DFT results

Si–Si bond rupture in aqueous medium with HF2⁻ as the etching species (silicon represented by the cluster SiF3–SiH2F), 3 added explicit waters, c(etchant) = 1 mol/L, along the associative path; PBE0-D3(BJ)/SMD//B3LYP-D4 (remark: this method missed its lab check); free energy of activation ΔG_act (25 °C, max. rise from reactants or any prior minimum): 64.7 kJ mol⁻¹; log10 k (Eyring, per bond, k in s⁻¹, 25 °C, 1 M etchant): 1.5